formula, case, functional, remark, core-level V 2p3/2 binding-energy shift (relative to V bonded to O and 3 Cl in gaseous VOCl3) [eV], final-state (screening) part of the V 2p3/2 shift (relative to V bonded to O and 3 Cl in gaseous VOCl3) [eV]
α-cristobalite SiO2 (101) with silanol number αOH = 4.9 nm⁻² (single silanols), "V atom (bonded to O and 3 Cl, and to O of the surface) of intact adsorbed VOCl3, θ = 0.61 nm⁻²", r2SCAN ΔSCF on r2SCAN+rVV10 geometries, "not checked against measurements; less sure, as electrons probably drifted into a level that the hole pulls down; less sure for a transition metal in a compound", -0.80, -0.96